Task: estimate the r²SCAN+rVV10 result for I41/amd TiO2 (anatase) as a freestanding (001) slab 6 cation layers thick (biaxial strain ε = -2%, bare surfaces) (remark: not checked against measurements; these methods wrongly put other TiO2 phases below rutile).
Answer: energy relative to the bulk rutile (P42/mnm) phase without strain 384.0 meV per cation and energy of the equally strained crystal that it was cut from relative to the bulk rutile (P42/mnm) phase without strain 20.7 meV per cation